Computed values

A neutral W vacancy in WPt5 (Cmmm) (36-atom cell, Pt-rich) was studied in DFT (PBEsol), where its formation energy equals 0.1 eV.
Within DFT (PBEsol), a neutral vacancy on the Ba sublattice (V_Ba) (next to 4 Se and 2 Te) in ordered BaSe₀.₅Te₀.₅ (P4/mmm) (supercell size: 32 atoms, reference: pure elements) is found to have a formation energy of 6.5 eV.
Within DFT (PBEsol), a neutral Hf vacancy in HfZrCSb (P63mc) (32-atom cell, from the pure elements) is found to have a formation energy of 4.3 eV.
Within r2SCAN meta-GGA, a neutral Pd vacancy in La5Pd2Au (I4/mcm) (32-atom cell, from the pure elements) is found to have a formation energy of 2.2 eV.
Within r2SCAN+D3(BJ)-ATM, a neutral In antisite on the P site (In_P) (site 2 of 3) in ordered InP₀.₅Sb₀.₅ (Pm) (supercell size: 24 atoms, reference: pure elements) (remark: doubtful) is found to have a formation energy of 2.0 eV.
Within r2SCAN meta-GGA, a neutral vacancy on the Rb sublattice (V_Rb) in Rb₂Ag₂ZrSe₂Te₂ (C2) (supercell size: 36 atoms, reference: pure elements) is found to have a formation energy of 3.1 eV.
A neutral Ca antisite on the Se site (Ca_Se) (next to 3 Ca and 3 La) in Ca₃La₅Se₈ (calcium lanthanum selenide) (R3̄m) (supercell size: 32 atoms, reference: pure elements) was studied in PET-MAD-S 1.6 (machine-learned potential), where its formation energy equals 7.4 eV.
A neutral vacancy on the Cs sublattice (V_Cs) in ordered Cs₀.₅Rb₀.₅C (Pnma) (supercell size: 32 atoms, reference: pure elements) was studied in DFT (PBEsol), where its formation energy equals 2.7 eV.
A neutral Pd-on-Sn antisite in Pd8InSn2 (Immm) (33-atom cell, from the pure elements) was studied in r2SCAN meta-GGA, where its formation energy equals 2.2 eV.
Within r2SCAN meta-GGA, a neutral W vacancy (site 1 of 3) in W3MoS3Te5 (P1) (24-atom cell, from the pure elements) (remark: doubtful: it includes the strain energy of another functional's geometry) is found to have a formation energy of 2.9 eV.
Within PET-OMat-S+D3(BJ) (machine-learned potential), a neutral vacancy on the Ga sublattice (V_Ga) (site 7 of 8) in Ga₈Te₄SeS₃ (Pm) (supercell size: 32 atoms, reference: pure elements) is found to have a formation energy of 1.8 eV.
A neutral interstitial H atom (Hᵢ) in MgLaRu intermetallic (P31m) (supercell size: 27 atoms, reference: pure elements) was studied in PET-OMAD-S (machine-learned potential), where its formation energy equals -0.7 eV.
Within r2SCAN+D3(BJ), a neutral vacancy on the Se sublattice (V_Se) (6-fold site) in Ca₂Al₂Se₅ (calcium aluminum selenide) (P3̄m1) (supercell size: 36 atoms, reference: pure elements) is found to have a formation energy of 5.0 eV.
Within PET-OMat-S (machine-learned potential), a neutral Ta antisite on the Nb site (Ta_Nb) in TaNbO₅ (tantalum niobium oxide) (P2/m) (supercell size: 28 atoms, reference: pure elements) is found to have a formation energy of -1.2 eV.
A neutral vacancy on the Al sublattice (V_Al) (next to 6 Al, 3 Co and 3 Cu) in CoCu₂Al₄ intermetallic (R3̄m) (supercell size: 28 atoms, reference: pure elements) was studied in DFT (PBEsol), where its formation energy equals 1.8 eV.
Within SG4, a neutral vacancy on the Cu sublattice (V_Cu) in AuCu₂Sn₃ intermetallic (R3̄c) (supercell size: 24 atoms, reference: pure elements) (remark: doubtful: it includes the strain energy of another functional's geometry) is found to have a formation energy of 0.5 eV.
Within HSE06 hybrid DFT, a neutral vacancy on the Zn sublattice (V_Zn) (site 1 of 4) in Hg₂Zn₄S₃Se₃ (P1) (supercell size: 24 atoms, reference: pure elements) (remark: doubtful: it includes the strain energy of another functional's geometry) is found to have a formation energy of 4.4 eV.
A neutral O interstitial in Y3Zn4Ga4 (C2/m) (33-atom cell, from the pure elements) was studied in DFT-LDA (remark: doubtful: it includes the strain energy of another functional's geometry), where its formation energy equals -4.1 eV.
Within HSE06 hybrid DFT, a neutral vacancy on the Ba sublattice (V_Ba) in Ba₃SnN (barium tin nitride) (P6₃/mmc) (supercell size: 30 atoms, reference: pure elements) (remark: doubtful: it includes the strain energy of another functional's geometry) is found to have a formation energy of 3.1 eV.
Within r2SCAN meta-GGA, a neutral Hf-on-Mg antisite (site 2 of 2) in Mg3HfZr12 (P4/mmm) (32-atom cell, from the pure elements) is found to have a formation energy of 0.3 eV.
Within HSE06 hybrid DFT, a neutral Sc vacancy (8-fold site) in Sc4AgZnGa2 (R-3m) (32-atom cell, from the pure elements) (remark: doubtful: it includes the strain energy of another functional's geometry) is found to have a formation energy of 1.9 eV.
A neutral Te vacancy (site 5 of 5) in Zn6SeTe5 (Cm) (36-atom cell, from the pure elements) was studied in HSE06 hybrid DFT (remark: doubtful: it includes the strain energy of another functional's geometry), where its formation energy equals 3.2 eV.
Within r2SCAN meta-GGA, a neutral Ca vacancy in Ca3ZrTa3N8 (R-3m) (30-atom cell, from the pure elements) is found to have a formation energy of 2.7 eV.
A neutral interstitial N atom (Nᵢ) in CsTe₂O₆ (Fd3̄m) (supercell size: 36 atoms, reference: pure elements) was studied in r2SCAN+SOC, where its formation energy equals 2.9 eV.
A neutral vacancy on the Ti sublattice (V_Ti) in MgTi₂Pd₄Zn intermetallic (R3̄m) (supercell size: 32 atoms, reference: pure elements) was studied in PET-OMat-S (machine-learned potential), where its formation energy equals 1.6 eV.
A neutral Y vacancy in Y2Sc2In3N7 (C2/m) (42-atom cell, from the pure elements) was studied in MACE-MPA-0 (machine-learned potential), where its formation energy equals 5.5 eV.
A neutral vacancy on the C sublattice (V_C) (next to 3 Ta and 3 W) in Hf₂Ta₂WC₅ (hafnium tantalum tungsten carbide) (R3̄m) (supercell size: 40 atoms, reference: pure elements) was studied in r2SCAN meta-GGA, where its formation energy equals -0.4 eV.
Within DFT (PBEsol), a neutral As vacancy in Ti2NAs (R3m) (28-atom cell, from the pure elements) is found to have a formation energy of 2.3 eV.
A neutral Cd vacancy (site 6 of 8) in Cd8SSe7 (P3m1) (48-atom cell, from the pure elements) was studied in r2SCAN meta-GGA, where its formation energy equals 3.9 eV.
A neutral Sc antisite on the As site (Sc_As) in Sc₂SnAs (scandium tin arsenide) (R3̄m) (supercell size: 28 atoms, reference: pure elements) was studied in PET-OMat-S (machine-learned potential), where its formation energy equals 5.2 eV.
A neutral vacancy on the Sr sublattice (V_Sr) in SrAu₂AgZn₂ intermetallic (P3̄m1) (supercell size: 36 atoms, reference: pure elements) was studied in r2SCAN+D3(BJ)-ATM (remark: doubtful: it includes the strain energy of another functional's geometry), where its formation energy equals 3.7 eV.
Within DFT-LDA, a neutral Se-on-Ta antisite (next to 6 Se) in TaWSe3Te (P3m1) (36-atom cell, from the pure elements) (remark: doubtful: it includes the strain energy of another functional's geometry) is found to have a formation energy of 3.2 eV.